At the DFT (LDA) level, the (20-1) surface plane of monoclinic Pt2Ge5 [C2/c] shows a surface formation energy of 0.86 J m⁻².